Calculated properties

ordered Na0.2Li0.8 (#87) by DFT-PBE → magnetization M 0.00 μ_B/atom
CdI2-type RhTe2 by DFT-r2SCAN → magnetization M 0.00 μ_B/atom
K2Mg2O3 (P21/c) by r2SCAN+rVV10 → magnetization M 0.00 μ_B/atom
cotunnite-type CaH2 by r2SCAN+rVV10 → magnetization M 0.00 μ_B/atom
CsAu (P63/mmc) by DFT-r2SCAN → magnetization M 0.00 μ_B/atom
LiMgIn2 (P4/mmm) by DFT-r2SCAN → magnetization M 0.00 μ_B/atom
K4BeP2 (#166) by DFT-r2SCAN → magnetization M 0.00 μ_B/atom
CdSiSe2S (#136) by DFT-r2SCAN → magnetization M 0.00 μ_B/atom
CsOsO3N (#12) by DFT-r2SCAN → magnetization M 0.00 μ_B/atom
2H delafossite CuCoO2 by DFT-r2SCAN → magnetization M 0.00 μ_B/atom
LiScAuAl (#216) by DFT-r2SCAN → magnetization M 0.00 μ_B/atom
Ca(ClO2)2 (#12) by DFT-r2SCAN → magnetization M 0.00 μ_B/atom
Y2Ru2In (#127) by DFT-r2SCAN → magnetization M 0.00 μ_B/atom
Mo2Ga2C (#194) by DFT-r2SCAN → magnetization M 0.00 μ_B/atom
ReGaGe (#107) by DFT-r2SCAN → magnetization M 0.00 μ_B/atom
Zn3Ga2Si3N8 (#81) by r2SCAN+rVV10 → magnetization M 0.00 μ_B/atom
CaLa3Sb2 (#107) by DFT-PBEsol → magnetization M 0.00 μ_B/atom
BaPt2B (#127) by DFT-PBEsol → magnetization M 0.00 μ_B/atom
Li2CaSiO4 (#31) by DFT-r2SCAN → magnetization M 0.00 μ_B/atom
YScAl (#62) by DFT-r2SCAN (remark: the magnetic order is undecided) → magnetization M 0.00 μ_B/atom
Cs2CaF4 (I4/mmm) by DFT-r2SCAN → magnetization M 0.00 μ_B/atom
V2O5 (P1) by DFT-r2SCAN → magnetization M 0.00 μ_B/atom
YBrF (P4/nmm) by optB86b-vdW → magnetization M 0.00 μ_B/atom
NaBiW2O8 (I-4) by DFT-r2SCAN → magnetization M 0.00 μ_B/atom
CsK2As7P4 (P1) by DFT-r2SCAN → magnetization M 0.00 μ_B/atom
Ba2ThMn2As4 (C2/m) by DFT-HSE06 → magnetization M 0.00 μ_B/atom
HfTiInC (#186) by DFT-PBEsol → magnetization M 0.00 μ_B/atom
Cs4TeO5 (#79) by DFT-HSE06 → magnetization M 0.00 μ_B/atom
LaB2N3 (#193) by DFT-r2SCAN → magnetization M 0.00 μ_B/atom
Cu2SnS3 (#9) by DFT-r2SCAN → magnetization M 0.00 μ_B/atom
Ni3PtBe4 (Im-3m) by DFT-r2SCAN (remark: the magnetic order is undecided) → magnetization M 0.04 μ_B/atom
ternary skutterudite Co2Ge3Se3 by r2SCAN+rVV10 → magnetization M 0.00 μ_B/atom